Calculated properties

| Compound | Space group | Case | Theory | Remark | Substitution energy [eV] |
|---|---|---|---|---|---|
| titania | #227 | substitutional germanium impurity at the titanium site, 1 out of 8 | SevenNet-l3i5 (machine-learned potential) | - | 4.14 |
| Mg<sub>3</sub>Au | #194 | substitutional gallium impurity at the gold site, 1 out of 8 | DFT (PBE) | - | 1.10 |
| Ti<sub>2</sub>Pt<sub>2</sub>SiGe | #115 | substitutional iridium impurity at the platinum site, 1 out of 8 | DFT (r2SCAN) | - | 0.63 |
| InGa3Al2N6 | P3m1 | Se substituting for N (site 5 of 6), 1 in 18 | PBE+D3(BJ) | doubtful: it includes the strain energy of another functional's geometry | 2.54 |
| selenium | #55 | substitutional sulfur, 1 out of 32 | RPBE | doubtful: it includes the strain energy of another functional's geometry | 0.45 |
| Sb3V3N8 | R3 | C substituting for N (next to 3 V), 1 in 16 | PET-OMat-S (machine-learned potential) | - | 2.69 |
| potassium tetrafluorogallate | #119 | substitutional indium impurity at the gallium site, 1 out of 5 | PET-OMat-S+D3(BJ) (machine-learned potential) | - | 0.94 |
| HfTiSe<sub>4</sub> | #164 | substitutional bromine impurity at the selenium site (next to 3 Ti), 1 out of 16 | r2SCAN+D3(BJ) | - | -0.49 |
| magnesium metagermanate ilmenite | - | substitutional zinc impurity at the magnesium site, 1 out of 8 | DFT (r2SCAN) | - | 2.91 |
| Pb<sub>4</sub>S<sub>3</sub>Se | #166 | substitutional phosphorus impurity at the sulfur site (site 2 of 2), 1 out of 12 | MACE-MPA-0 (machine-learned potential) | - | 1.59 |
| Mg<sub>2</sub>SSe | #12 | substitutional bromine impurity at the sulfur site, biaxial ε<sub>∥</sub> = -2.4% in (11-20) ({110} in cubic indices), 1/9 substitution | DFT-LDA | doubtful | 1.46 |
| Mn<sub>6</sub>Ni<sub>16</sub>P<sub>7</sub> | #225 | substitutional carbon impurity at the phosphorus site (site 1 of 2), 1 out of 7 | SevenNet-0 (machine-learned potential) | - | 3.10 |
| MgZnTe2 | R3m | Ga substituting for Zn (site 1 of 2), 1 in 8 | DFT (r2SCAN) | - | 1.21 |
| In5GaN6 | P31m | Mg substituting for In (site 2 of 2), 1 in 15 | DFT (r2SCAN) | - | -0.06 |
| Ge2Si3 | Cm | As substituting for Si (site 4 of 6), 1 in 18 | DFT-LDA | doubtful: it includes the strain energy of another functional's geometry | 0.50 |
| 3C-SiC | F-43m | Al substituting for Si, 1 in 16 | DFT (PBEsol) | - | 1.80 |
| wurtzite copper iodide | - | substitutional selenium impurity at the iodine site, 1 out of 18 | PET-OMat-S+D3(BJ) (machine-learned potential) | - | 0.32 |
| SrAuSi3 | I4mm | Pd substituting for Au, under +0.75% of biaxial strain in the (001) plane (on the ordered crystal's own axes), 1 in 9 | WC | doubtful: it includes the strain energy of another functional's geometry | -0.82 |
| HfZrTiN3 | P3m1 | C substituting for N (next to 3 Hf and 3 Zr), 1 in 12 | rSCAN | doubtful: it includes the strain energy of another functional's geometry | 1.55 |
| W4S5Te3 | Cm | Ta substituting for W (next to 5 S and 1 Te), 1 in 8 | PBE+D3(BJ) | - | -0.95 |
| InAs | Pa-3 | Zn substituting for In, 1 in 16 | optB86b-vdW | doubtful: it includes the strain energy of another functional's geometry | 0.24 |
| ZrTi<sub>3</sub>N<sub>4</sub> | #221 | substitutional vanadium impurity at the zirconium site, 1 out of 4 | r2SCAN+rVV10 | doubtful: it includes the strain energy of another functional's geometry | 1.04 |
| SnPtSe<sub>4</sub> | #164 | substitutional iodine impurity at the selenium site (next to 3 Sn), 1 out of 16 | PBE+D3(BJ) | - | 0.08 |
| Ge<sub>7</sub>C | #215 | substitutional arsenic impurity at the carbon site, 1 out of 4 | DFT (PBE) | - | -2.42 |
| GeSi<sub>2</sub>O<sub>6</sub> | #5 | substitutional aluminum impurity at the germanium site, 1 out of 4 | PET-OMat-S (machine-learned potential) | - | -2.00 |
| hexagonal close-packed lithium metal | - | substitutional gallium, 1 out of 36 | DFT-LDA | - | -0.97 |
| PbGeSTe | R3m | Bi substituting for Pb, 1 in 7 | DFT (PBEsol) | doubtful | 1.03 |
| TiSn<sub>3</sub>Se<sub>8</sub> | #164 | substitutional indium impurity at the tin site (site 2 of 2), 1 out of 9 | PBE+D3(BJ) | - | 0.39 |
| Cd3Hg3Se2Te4 | P3m1 | Ga substituting for Cd (next to 3 Se and 1 Te), 1 in 9 | SevenNet-l3i5+D3(BJ) (machine-learned potential) | - | 0.32 |
| cadmium metasilicate | #155 | substitutional zinc impurity at the cadmium site, 1 out of 8 | DFT (PBE) | - | -1.17 |
| Sc3Zn2InO8 | Cm | Ti substituting for Sc (site 3 of 3), 1 in 6 | DFT (PBEsol) | - | 1.38 |
| GaAlAsSb | #156 | substitutional cadmium impurity at the aluminum site, 1 out of 9 | SCAN | doubtful: it includes the strain energy of another functional's geometry | 0.98 |